First-principles data

Calculations on a free-standing 0.68 nm thick (110) film of MoSi2 [I4/mmm] (3 atomic layers, with 5.6 Cl atoms/nm² adsorbed in an ordered layer on the top face) with RPBE on rescaled r²SCAN geometries (remark: not checked against measurements) yield a chlorine adsorption energy ΔE_ads per adatom (referenced to ½ Cl₂, negative if favorable, without zero-point correction) of -1.67 eV.

With PBEsol on rescaled r²SCAN geometries, we obtain for a free-standing 1.07 nm thick (111) film of NiAl [Pm-3m] (13 atomic layers, both faces Al-terminated, with 7.1 Cl atoms/nm² adsorbed in an ordered layer on the top face) (remark: not checked against measurements) a chlorine adsorption energy ΔE_ads per adatom (referenced to ½ Cl₂, negative if favorable, without zero-point correction) of -2.24 eV.